{"formula": "Cl-covered Si(001)-2×1", "case": "band of the rock of GeH3 bonded to Ge (2 modes per cell) at the reacting site after the step GeH4(g) + Cl* → GeH3* + HCl(g) (at a surface Ge atom next to Si), 2.4 nm² cell", "xc": "r²SCAN+rVV10", "remark": "not checked against measurements; this method's intensities are noisy on Si and Ge, and weak ones by twofold or more; the product may have lower forms", "infrared intensity I⊥ (per cell, field perpendicular to the surface plane) [km/mol]": 0.3}
{"formula": "an isolated pair of neutral S and Ge atoms", "case": "lowest electronic state found, head-on collision, by centre-of-mass energy", "xc": "scalar-relativistic PBE0", "remark": "not checked against measurements", "distance of closest approach at 1000 eV [angstrom]": 0.502, "distance of closest approach at 3000 eV [angstrom]": 0.3317}
{"formula": "bare TiN(100) versus amorphous SiO2 with 4.1 OH per nm²", "case": "initial uptake of MoCl5 after the inhibitor butyltrihydroxysilane (100 Pa; a layer with a one-molecule gap in each cell wherever it stays), P_prec = 10 Pa", "xc": "transition-state theory on optB88-vdW//r²SCAN+rVV10 (no better than guessing on published processes)", "remark": "r2SCAN+rVV10 missed its lab check on sticking probabilities; first steps on ideal surfaces, not a film's selectivity; one patch of a glass that a learned potential made; the limits are for a further step that takes 1 s or no time; the slab has a lower form; this approach missed its lab check on selectivity; uptake on SiO2 is rough; uptake on TiN(100) may be too low", "lower end of the estimated range of log10 of the TiN(100) versus SiO2 uptake-rate ratio at 250 °C": -9.8, "lower end of the estimated range of log10 of the TiN(100) versus SiO2 uptake-rate ratio at 400 °C": -8.1, "upper-bound log10 uptake-rate ratio TiN(100)/SiO2 at 250 °C": 0.5, "upper-bound log10 uptake-rate ratio TiN(100)/SiO2 at 400 °C": 1.0}
{"formula": "amorphous InGaZnO_x (In/Ga/Zn molar ratio 4/2/3)", "case": "O atom (bonded to 3 In and 1 Zn; 3.27 Å from the defect) at an O vacancy (charge +2; the missing O was bonded to 4 In; nearest metals In at 2.3 Å, In at 2.3 Å, In at 2.6 Å, In at 2.6 Å and In at 3.3 Å)", "xc": "HSE06 on r²SCAN geometries", "remark": "such values missed their lab check; a learned potential made the glass", "¹⁷O NMR quadrupolar coupling parameter C_Q [MHz]": -2.90}
{"formula": "monoclinic P21/c ZrO2", "case": "εxx = εyy = 0% referred to the polar phase's (001) plane, this phase's own lowest-energy orientation", "xc": "HSE06 on r²SCAN+rVV10 geometries", "remark": "not checked against measurements", "relative energy with respect to the ferroelectric Pca2_1 film [meV per formula unit]": -52.7}
{"formula": "bare TiN(100)", "case": "reaction [C4H9O3P]H* + RuCp2 → [C4H9O3P]Ru(C5H5)* + CpH (RuCp2 = bis(cyclopentadienyl)ruthenium) at a full inhibitor layer of butylphosphonic acid (bound by BuPO3H2 → PC4H10O3* + ½ H2; 5.6 per nm²), 1.78 nm² cell, gas at 10 Pa", "xc": "transition-state theory on rev-vdW-DF2//r²SCAN+rVV10", "remark": "not checked against measurements; from a constrained structure, not a true saddle; its electronic state is in doubt; with estimated vibrations", "Arrhenius activation energy of the reaction from the adsorbed state at 250 °C [eV]": 9.07, "log10 of the rate constant from the adsorbed state in s⁻¹ at 250 °C": -74.7}
{"formula": "BAs (boron arsenide)", "sg": "No. 216", "case": "[111] tensile deformation with full transverse and shear relaxation", "xc": "r²SCAN", "deformation energy ΔE at 1% strain in tension [meV atom⁻¹]": 1.5, "deformation energy ΔE at 2.5% strain in tension [meV atom⁻¹]": 8.8, "deformation energy ΔE at 5% strain in tension [meV atom⁻¹]": 33.4, "deformation energy ΔE at 7.5% strain in tension [meV atom⁻¹]": 71.2, "deformation energy ΔE at 10% strain in tension [meV atom⁻¹]": 119.5, "deformation energy ΔE at 12.5% strain in tension [meV atom⁻¹]": 174.9}
{"formula": "TiSi (titanium monosilicide)", "sg": "No. 62", "case": "stoichiometric composition", "xc": "PBEsol + transition-state theory with r²SCAN vibrations", "remark": "the same calculation in r2SCAN missed its lab check on diffusion in compounds; leaves out a mechanism that could be faster; a lower path may exist", "activation energy for net-transport (not tracer) diffusion of Ti along the b axis at 300 °C [eV]": 5.21, "log10 of the mass-transport (non-tracer) diffusion coefficient of Ti along the b axis in cm²/s at 100 °C": -70.4, "log10 of the mass-transport (non-tracer) diffusion coefficient of Ti along the b axis in cm²/s at 300 °C": -45.8, "log10 of the mass-transport (non-tracer) diffusion coefficient of Ti along the b axis in cm²/s at 400 °C": -39.0}
{"formula": "amorphous InGaZnO4 (cooled at 270 K/ps)", "case": "O atom (bonded to 2 Ga and 2 Zn at 1.84 to 2.11 Å), defect-free, quenched sample 2", "xc": "LAK on r²SCAN geometries", "remark": "such values missed their lab check; a learned potential made the glass; the sign means little, as η is near 1", "¹⁷O NMR quadrupolar coupling parameter C_Q [MHz]": -2.38}
{"formula": "one Au atom on free-standing single-layer h-BN from which one hexagonal ring of six atoms is removed", "case": "in its adsorbed configuration", "xc": "r²SCAN+rVV10", "remark": "this method missed its lab check", "distance from the sheet's mid-plane [angstrom]": 0.00}
{"formula": "Ru(0001) (clean surface)", "case": "reaction [C2H3O2]* + Ru(EtCp)2 → EtCp* + [C2H3O2]Ru(EtCp)* (Ru(EtCp)2 = bis(ethylcyclopentadienyl)ruthenium) at a full inhibitor layer of acetic acid (bound by AcOH → C2H3O2* + ½ H2; 7.6 per nm²), less one molecule per cell,, lateral cell area: 1.57 nm²", "xc": "r²SCAN+rVV10", "remark": "not checked against measurements; from a constrained structure, not a true saddle", "TS energy relative to separated reactants [eV]": 4.00, "ETS − EIS, with the adsorbed state as initial state (IS) [eV]": 4.65}
{"formula": "gas-phase reaction NHBr2 → NBr2 + H", "xc": "a collision-limit estimate on ωB97M(2)//PBE0-D3(BJ)", "remark": "not checked against measurements", "log10 of the upper limit to the high-pressure-limit rate constant (s⁻¹) at 200 °C": -21.9, "log10 of the upper limit to the high-pressure-limit rate constant (s⁻¹) at 300 °C": -15.2, "log10 of the upper limit to the high-pressure-limit rate constant (s⁻¹) at 400 °C": -10.5}